Calculated properties

Compound & Symmetry & Method & Remark & Formation energy [eV per atom] \\
\hline
RbMgMnCl$_6$ & C2, No. 5 & SevenNet-0 (machine-learned potential) & doubtful & -1.61 \\
InGaP2 & Cmmm & DFT-r2SCAN & - & -0.35 \\
CdHg2Te3 & Cmc21 & PET-OMAD-S (machine-learned potential) & - & -0.21 \\
Ba$_2$CaBiO$_6$ & R$\bar{3}$, No. 148 & MACE-MPA-0 (machine-learned potential) & - & -2.21 \\